Computed values

Q: What does r²SCAN give for LiLa2VO6 (P21/c)?
A: The shear modulus is 68 GPa and the Young's modulus is 169 GPa.

Task: estimate the r²SCAN result for monoclinic SnSi₄N₆ (P2₁/m, no. 11).
Answer: volume 14 Å³ per atom